DFT results

amorphous SiO2 with 4.1 OH per nm², carrying the product of O-H* + RuCp2 → O-Ru(C5H5)* + CpH, reaction Ru(C5H5)* + H2 → RuH* + CpH, 1.45 nm² cell by HSE06-D3(BJ)//r²SCAN+rVV10 (remark: not checked against measurements; one patch of a glass that a learned potential made; the precursor's own reaction is doubtful; the slab has a lower form) → ΔE_rxn (separated reactants → adsorbed products) 0.12 eV, reaction energy from the separated reactants to the separated products 3.87 eV, reaction energy including product desorption, relative to the separated reactants, with the surface annealed 2.49 eV, desorption energy of the gaseous by-product 3.75 eV